Calculated properties

compound & space group & theory & remark & enthalpy of mixing ΔH$_{mix}$ from the I$\bar{4}$m2 end members BaAuAgGe$_2$ and BaAuAgSn$_2$ [meV atom⁻¹] \\
\hline
BaAuAgSnGe & C2 & r2SCAN & doubtful: the cell and its end members may not have kept one structure & 8.377 \\